Computed values

Within DFT-HSE06, LaYPt₄Ni₆ (Immm) (alternating spin-up and spin-down (010) planes) is found to have a density of states within about 0.4 eV of the Fermi energy of 0.259 states/eV per atom and a largest single-site spin moment (m_max) of 0.764 μ_B. Sr₂IrGe (R3m) was studied in DFT-PBEsol, where its bulk modulus equals 29 GPa. Within HSE03, YGe₂TaO₈ (I4̄m2) is found to have a calculated energy band gap of 5.06 eV. Zr₂NbSnS₈ (P2/m) was studied in optB88-vdW (remark: doubtful: it includes the strain energy of another functional's geometry), where its heat of formation equals -1.28 eV per atom. Within rVV10, C₆H₉TlF₃NO (P2₁/c) (remark: without LO-TO splitting) is found to have a highest phonon wavenumber at q = 0 (without LO–TO splitting) of 3398 cm⁻¹. In₄PAsSb₂ (Amm2) (under 1 GPa) was studied in DFT-HSE06, where its volume equals 30.3 Å³ per atom. La₄BiSe₂S (Fmmm) was studied in SevenNet-l3i5 (machine-learned potential), where its heat of formation equals -1.77 eV per atom. Within HSEsol, CeLi₂Au₃ (P4/mmm) is found to have a density of states within about 0.2 eV of the Fermi energy of 0.497 states/eV per atom. BeCd₆S₇ (R3) was studied in PET-OMAD-S+D3(BJ) (machine-learned potential), where its bulk modulus equals 68 GPa. Within TPSS, rutile RuO₂ (+4.5% shear, axes [110] and [001]) is found to have a density of states within about 0.2 eV of the Fermi energy of 0.535 states/eV per atom. Within PBEsol+U+SOC, Cs₂UO₂Cl₄ (C2/m) (+4.5% equibiaxial strain in (010), other strain components zero) is found to have a calculated direct band gap of 2.885 eV. Within rVV10, C6H12AgN2O8 (P-1) is found to have a density of states within about 0.4 eV of the Fermi energy of 0.097 states/eV per atom, a shear modulus (VRH average) of 7.32 GPa, an E_VRH of 19.51 GPa and a νH of 0.333. C₁₄H₁₂Cl₆Si₂ (P1̄) (under 1.5 GPa) was studied in rVV10, where its calculated direct band gap equals 3.848 eV. Within DFT-HSE06, V2Ir (Fd-3m) is found to have a density of states within about 0.2 eV of the Fermi energy of 0.378 states/eV per atom. Pd₅Sn₂ (P4/mmm) was studied in mBEEF, where its density of states within about 0.2 eV of the Fermi energy equals 0.170 states/eV per atom. Within r2SCAN0, CO₂ (P4₂/mnm) is found to have a calculated energy band gap of 9.44 eV. Within PBEsol+DMFT, HfV₂SnS₈ (P2/m) (constrained to the TiV₂SnS₈ lattice) is found to have a maximum long-time d-shell magnetic moment in the paramagnetic phase of 0.971 μ_B, a largest instantaneous d-shell magnetic moment of 1.939 μ_B and a quasiparticle mass enhancement 1/Z of 1.722. Sb2CrO2S3 (I4/mmm) (spins alternating (101) planes) was studied in DFT-PBEsol, where its volume equals 15.6 Å³ per atom. Fe5Ir (Cmmm) was studied in DFT-PBEsol, where its total magnetic moment per atom equals 2.16 Bohr magnetons per atom. Within DFT (LDA), MoCuAl₂ (P4/mmm) (-1.2% equibiaxial strain in (100)) is found to have a volume of 13.3 Å³ per atom. CuC₂N₃ (Cmcm) (+2.4% shear, axes [001] and [100]) was studied in HSE06+D3(BJ), where its photon energy at which the absorption coefficient reaches 10 μm⁻¹ equals 3.872 eV, its reflectance R at λ = 589 nm equals 13.18 %, its index of refraction at 589 nm equals 2.140, its k at 589 nm equals 0.000, its index of refraction at 193 nm equals 2.176 and its k at 193 nm equals 1.335. Within r2SCAN-L, BaCu3O4 (Cmmm) (+0.75% uniaxial strain along [001]) (remark: doubtful) is found to have a total magnetic moment per atom of 0.12 Bohr magnetons per atom. Within DFT-r2SCAN, MgMoN2 (R-3m) is found to have a density of 6.256 g/cm3, a ⟨dNN⟩ of 2.138 Å, a unit-cell parameter a of 2.959 Å, a unit-cell parameter c of 15.57 Å and a ⟨dNN⟩ (Mo site, 6-fold coordination) of 2.132 Å. Within rev-vdW-DF2, TaSnS₄ (P6̄m2) is found to have a density of states within about 0.2 eV of the Fermi energy of 0.540 states/eV per atom. Ti₃GaC (Pm3̄m) (-1.5% equibiaxial strain in (001)) was studied in PBEsol+SOC, where its density of states within about 0.2 eV of the Fermi energy equals 0.621 states/eV per atom. Within LC-ωPBE, Bi₂TaSbO₈ (P2/c) is found to have a calculated direct band gap of 9.116 eV. AuCuZn₂ (Pmmn) (-2.4% equibiaxial strain in (001), other strain components zero) was studied in HSEsol, where its density of states within about 0.2 eV of the Fermi energy equals 0.200 states/eV per atom. Hf3PtS4Te4 (P2/m) (+3% biaxial strain in the (100) plane) was studied in r2SCAN+rVV10, where its density of states within about 0.4 eV of the Fermi energy equals 0.240 states/eV per atom. WTi₃O₈ (Immm) (+1.2% equibiaxial strain in (001)) was studied in DFT-PBEsol (remark: doubtful), where its energy difference ΔE with respect to the unstrained lattice equals 4.991 meV per atom and its mean biaxial stress (tension positive) equals 6.642 GPa. Zn₄C (Pm3̄m) was studied in DFT-PBEsol, where its νH equals 0.447. AlAuB₄ (P6/mmm) was studied in DFT-r2SCAN, where its density equals 7.745 g/cm3, its ⟨dNN⟩ equals 2.006 Å, its unit-cell parameter a equals 3.030 Å, its unit-cell parameter c equals 7.203 Å and its ⟨dNN⟩ (Al site, 12-fold coordination) equals 2.316 Å. Within WC, Heusler MnCo2Si (Fm-3m) is found to have a total magnetic moment per atom of 1.25 Bohr magnetons per atom. When it is measured, the saturation moment per atom is 1.25 μB (L2_1 Heusler).